Calculated properties

r²SCAN gives L12 Ni<sub>3</sub>Mn a spin polarisation near the Fermi level of -25.71 % and a maximum atom-resolved spin moment of 3.621 Bohr magnetons. As measured, it has an ordered moment of 3.15 μB (for Mn, atomically ordered alloy, approximate value).
GGA-PBEsol predicts that the (110) surface of L10 FeNi (space group P4/mmm) (10.5 Å film) (remark: doubtful) has a spin polarisation near the Fermi level of -49.94 %.